First-principles data

scheelite lithium yttrium fluoride was studied in r2SCAN shifted to the HSE06 gap, where its photon energy at which the direct absorption coefficient reaches 1 μm⁻¹ equals 10.36 eV, its calculated blueshift of the absorption onset from the bandgap equals 0.03 eV, its photon energy at which the direct absorption coefficient reaches 10 μm⁻¹ equals 10.41 eV, its absorption coefficient at 589 nm from direct transitions equals 0.00 per μm and its ideal PCE at 0.5 μm absorber thickness (direct transitions only) equals 0.0 %.
CdLiPS$_{4}$ in I-4 was studied in r2SCAN shifted to the HSE06 gap, where its photon energy at which the direct absorption coefficient reaches 1 μm⁻¹ equals 4.36 eV, its calculated blueshift of the absorption onset from the bandgap equals 0.38 eV, its photon energy at which the direct absorption coefficient reaches 10 μm⁻¹ equals 4.87 eV, its absorption coefficient at 589 nm from direct transitions equals 0.00 per μm and its ideal PCE at 0.5 μm absorber thickness (direct transitions only) equals 0.0 %.
Within r2SCAN+U shifted to the HSE06 gap, orthorhombic URb₂F₆ in Cmcm, no. 63 is found to have a photon energy at which the direct absorption coefficient reaches 1 μm⁻¹ of 3.48 eV, a calculated blueshift of the absorption onset from the bandgap of 0.05 eV, a photon energy at which the direct absorption coefficient reaches 10 μm⁻¹ of 6.94 eV, an absorption coefficient at 589 nm from direct transitions of 0.00 per μm and an ideal PCE at 0.5 μm absorber thickness (direct transitions only) of 0.6 %.
NbNa$_{2}$O$_{3}$F in P4/nmm was studied in r2SCAN shifted to the HSE06 gap, where its photon energy at which the direct absorption coefficient reaches 1 μm⁻¹ equals 4.10 eV, its calculated blueshift of the absorption onset from the bandgap equals 0.88 eV, its photon energy at which the direct absorption coefficient reaches 10 μm⁻¹ equals 5.13 eV, its absorption coefficient at 589 nm from direct transitions equals 0.00 per μm and its ideal PCE at 0.5 μm absorber thickness (direct transitions only) equals 0.0 %.
BiGaSeO6 in P-31c was studied in r2SCAN shifted to the HSE06 gap, where its photon energy at which the direct absorption coefficient reaches 1 μm⁻¹ equals 3.53 eV, its calculated blueshift of the absorption onset from the bandgap equals 0.42 eV, its photon energy at which the direct absorption coefficient reaches 10 μm⁻¹ equals 3.73 eV, its absorption coefficient at 589 nm from direct transitions equals 0.00 per μm and its ideal PCE at 0.5 μm absorber thickness (direct transitions only) equals 1.0 %.
alpha-AgI$_{3}$O$_{8}$ was studied in r2SCAN shifted to the HSE06 gap, where its photon energy at which the direct absorption coefficient reaches 1 μm⁻¹ equals 3.82 eV, its calculated blueshift of the absorption onset from the bandgap equals 0.09 eV, its photon energy at which the direct absorption coefficient reaches 10 μm⁻¹ equals 4.23 eV, its absorption coefficient at 589 nm from direct transitions equals 0.00 per μm and its ideal PCE at 0.5 μm absorber thickness (direct transitions only) equals 0.2 %.
Within r2SCAN shifted to the HSE06 gap, Mo$_{4}$Pr$_{2}$O$_{15}$ in P-1 (remark: 4f levels left out) is found to have a photon energy at which the direct absorption coefficient reaches 1 μm⁻¹ of 4.48 eV, a calculated blueshift of the absorption onset from the bandgap of 0.07 eV, a photon energy at which the direct absorption coefficient reaches 10 μm⁻¹ of 5.10 eV, an absorption coefficient at 589 nm from direct transitions of 0.00 per μm and an ideal PCE at 0.5 μm absorber thickness (direct transitions only) of 0.0 %.
C$_{13}$H$_{10}$ClN$_{3}$O$_{3}$ in P-1 was studied in r2SCAN+rVV10 shifted to the HSE06 gap, where its photon energy at which the direct absorption coefficient reaches 1 μm⁻¹ equals 3.87 eV, its calculated blueshift of the absorption onset from the bandgap equals 0.13 eV, its photon energy at which the direct absorption coefficient reaches 10 μm⁻¹ equals 4.03 eV, its absorption coefficient at 589 nm from direct transitions equals 0.00 per μm and its ideal PCE at 0.5 μm absorber thickness (direct transitions only) equals 0.1 %.
Ca6Mg5Al2Si11O36 in P1 was studied in r2SCAN shifted to the HSE06 gap, where its photon energy at which the direct absorption coefficient reaches 1 μm⁻¹ equals 7.06 eV, its calculated blueshift of the absorption onset from the bandgap equals 0.17 eV, its photon energy at which the direct absorption coefficient reaches 10 μm⁻¹ equals 8.18 eV, its absorption coefficient at 589 nm from direct transitions equals 0.00 per μm and its ideal PCE at 0.5 μm absorber thickness (direct transitions only) equals 0.0 %.
CaBaRb$_{2}$Cl$_{6}$ in P2$_{1}$/c was studied in r2SCAN+rVV10 shifted to the HSE06 gap, where its photon energy at which the direct absorption coefficient reaches 1 μm⁻¹ equals 6.85 eV, its calculated blueshift of the absorption onset from the bandgap equals 0.07 eV, its photon energy at which the direct absorption coefficient reaches 10 μm⁻¹ equals 7.41 eV, its absorption coefficient at 589 nm from direct transitions equals 0.00 per μm and its ideal PCE at 0.5 μm absorber thickness (direct transitions only) equals 0.0 %.
europium(II) tetraborate (EuB$_{4}$O$_{7}$) in Pmn2$_{1}$ was studied in r2SCAN shifted to the HSE06 gap, where its photon energy at which the direct absorption coefficient reaches 1 μm⁻¹ equals 4.91 eV, its calculated blueshift of the absorption onset from the bandgap equals 0.08 eV, its photon energy at which the direct absorption coefficient reaches 10 μm⁻¹ equals 5.41 eV, its absorption coefficient at 589 nm from direct transitions equals 0.00 per μm and its ideal PCE at 0.5 μm absorber thickness (direct transitions only) equals 0.0 %.
Within r2SCAN shifted to the HSE06 gap, ScLaO$_{2}$S in P4mm is found to have a photon energy at which the direct absorption coefficient reaches 1 μm⁻¹ of 4.77 eV, a calculated blueshift of the absorption onset from the bandgap of 0.41 eV, a photon energy at which the direct absorption coefficient reaches 10 μm⁻¹ of 5.22 eV, an absorption coefficient at 589 nm from direct transitions of 0.00 per μm and an ideal PCE at 0.5 μm absorber thickness (direct transitions only) of 0.0 %.
Within r2SCAN shifted to the HSE06 gap, calcium fluoroberyllate (CaBeF$_{4}$) in I4$_{1}$/a is found to have a photon energy at which the direct absorption coefficient reaches 1 μm⁻¹ of 10.52 eV, a calculated blueshift of the absorption onset from the bandgap of 0.04 eV, a photon energy at which the direct absorption coefficient reaches 10 μm⁻¹ of 11.23 eV, an absorption coefficient at 589 nm from direct transitions of 0.00 per μm and an ideal PCE at 0.5 μm absorber thickness (direct transitions only) of 0.0 %.
TiNb2O7 in Cm was studied in r2SCAN shifted to the HSE06 gap, where its photon energy at which the direct absorption coefficient reaches 1 μm⁻¹ equals 3.68 eV, its calculated blueshift of the absorption onset from the bandgap equals 0.89 eV, its photon energy at which the direct absorption coefficient reaches 10 μm⁻¹ equals 4.18 eV, its absorption coefficient at 589 nm from direct transitions equals 0.00 per μm and its ideal PCE at 0.5 μm absorber thickness (direct transitions only) equals 0.8 %.
Within r2SCAN+U shifted to the HSE06 gap, MnCuLa$_{2}$O$_{6}$ in C2/m is found to have a photon energy at which the direct absorption coefficient reaches 1 μm⁻¹ of 3.07 eV, a calculated blueshift of the absorption onset from the bandgap of 0.45 eV, a photon energy at which the direct absorption coefficient reaches 10 μm⁻¹ of 4.30 eV, an absorption coefficient at 589 nm from direct transitions of 0.00 per μm and an ideal PCE at 0.5 μm absorber thickness (direct transitions only) of 3.2 %.
Within r2SCAN shifted to the HSE06 gap, Ta$_{2}$Eu$_{4}$Na$_{2}$K$_{2}$O$_{13}$ in C2/c is found to have a photon energy at which the direct absorption coefficient reaches 1 μm⁻¹ of 3.25 eV, a calculated blueshift of the absorption onset from the bandgap of 0.00 eV, a photon energy at which the direct absorption coefficient reaches 10 μm⁻¹ of 3.59 eV, an absorption coefficient at 589 nm from direct transitions of 0.00 per μm and an ideal PCE at 0.5 μm absorber thickness (direct transitions only) of 2.5 %.
Within r2SCAN shifted to the HSE06 gap, Nb$_{3}$K$_{2}$O$_{5}$Cl$_{7}$ in C2/c is found to have a photon energy at which the direct absorption coefficient reaches 1 μm⁻¹ of 3.80 eV, a calculated blueshift of the absorption onset from the bandgap of 0.11 eV, a photon energy at which the direct absorption coefficient reaches 10 μm⁻¹ of 3.98 eV, an absorption coefficient at 589 nm from direct transitions of 0.00 per μm and an ideal PCE at 0.5 μm absorber thickness (direct transitions only) of 0.3 %.
C15H12Cl2N2O2 in P-1 was studied in r2SCAN+rVV10 shifted to the HSE06 gap, where its photon energy at which the direct absorption coefficient reaches 1 μm⁻¹ equals 3.47 eV, its calculated blueshift of the absorption onset from the bandgap equals 0.00 eV, its photon energy at which the direct absorption coefficient reaches 10 μm⁻¹ equals 3.50 eV, its absorption coefficient at 589 nm from direct transitions equals 0.00 per μm and its ideal PCE at 0.5 μm absorber thickness (direct transitions only) equals 1.4 %.
Within r2SCAN shifted to the HSE06 gap + SOC, U$_{3}$Sr$_{4}$BaO$_{14}$ in Cmce is found to have a photon energy at which the direct absorption coefficient reaches 1 μm⁻¹ of 3.88 eV, a calculated blueshift of the absorption onset from the bandgap of 0.26 eV, a photon energy at which the direct absorption coefficient reaches 10 μm⁻¹ of 4.97 eV, an absorption coefficient at 589 nm from direct transitions of 0.00 per μm and an ideal PCE at 0.5 μm absorber thickness (direct transitions only) of 0.2 %.
LuBaHO$_{2}$ in P3$_{2}$21 was studied in r2SCAN shifted to the HSE06 gap, where its photon energy at which the direct absorption coefficient reaches 1 μm⁻¹ equals 5.40 eV, its calculated blueshift of the absorption onset from the bandgap equals 0.15 eV, its photon energy at which the direct absorption coefficient reaches 10 μm⁻¹ equals 5.41 eV, its absorption coefficient at 589 nm from direct transitions equals 0.00 per μm and its ideal PCE at 0.5 μm absorber thickness (direct transitions only) equals 0.0 %.
Within r2SCAN shifted to the HSE06 gap, Al$_{9}$Si$_{2}$O$_{19}$B in Cm is found to have a photon energy at which the direct absorption coefficient reaches 1 μm⁻¹ of 7.48 eV, a calculated blueshift of the absorption onset from the bandgap of 0.68 eV, a photon energy at which the direct absorption coefficient reaches 10 μm⁻¹ of 8.42 eV, an absorption coefficient at 589 nm from direct transitions of 0.00 per μm and an ideal PCE at 0.5 μm absorber thickness (direct transitions only) of 0.0 %.
Within r2SCAN+rVV10 shifted to the HSE06 gap, C13H10ClN3OS in P-1 is found to have a photon energy at which the direct absorption coefficient reaches 1 μm⁻¹ of 3.80 eV, a calculated blueshift of the absorption onset from the bandgap of 0.08 eV, a photon energy at which the direct absorption coefficient reaches 10 μm⁻¹ of 4.14 eV, an absorption coefficient at 589 nm from direct transitions of 0.00 per μm and an ideal PCE at 0.5 μm absorber thickness (direct transitions only) of 0.3 %.
Within r2SCAN shifted to the HSE06 gap, Mg$_{9}$CuO$_{10}$ in C2/m is found to have a photon energy at which the direct absorption coefficient reaches 1 μm⁻¹ of 4.28 eV, a calculated blueshift of the absorption onset from the bandgap of 1.12 eV, a photon energy at which the direct absorption coefficient reaches 10 μm⁻¹ of 5.65 eV, an absorption coefficient at 589 nm from direct transitions of 0.00 per μm and an ideal PCE at 0.5 μm absorber thickness (direct transitions only) of 0.2 %.
Within r2SCAN+U shifted to the HSE06 gap, TlCdMoF6 in P-31c is found to have a photon energy at which the direct absorption coefficient reaches 1 μm⁻¹ of 3.82 eV, a calculated blueshift of the absorption onset from the bandgap of 0.42 eV, a photon energy at which the direct absorption coefficient reaches 10 μm⁻¹ of 5.35 eV, an absorption coefficient at 589 nm from direct transitions of 0.00 per μm and an ideal PCE at 0.5 μm absorber thickness (direct transitions only) of 0.2 %.